Calculated properties

one monolayer of PbSnS₂ in the SnS structure type, oriented with Sn,S above and Pb,S below, uniform polarization reversal at fixed lattice, s is the path length over all atoms | r2SCAN+rVV10 (remark: not checked against measurements) | polar metal displacement u_armchair at s = 0.1 Å: 0.20 Å | polar metal displacement u_armchair at s = 0.21 Å: 0.13 Å | polar metal displacement u_armchair at s = 0.28 Å: 0.08 Å | polar metal displacement u_armchair at s = 0.38 Å: -0.01 Å | polar metal displacement u_armchair at s = 0.44 Å: -0.06 Å | polar metal displacement u_armchair at s = 0.52 Å: -0.12 Å